the study of a defect (r2SCAN+rVV10, along one configuration coordinate) predicts that the Si_P defect in AgP₁₅ in P1̄ has a Huang–Rhys parameter S of the defect center of 4.2 and a room-temperature spectral width of the acceptor emission of 0.21 eV.
r2SCAN+rVV10 predicts that the (101) surface of Zn2SiS4 in I-42m has an ionization potential (IP) of 6.5 eV.